With r2SCAN meta-GGA, we obtain for enargite-type Cu3SbS4 a compression modulus of 76 GPa.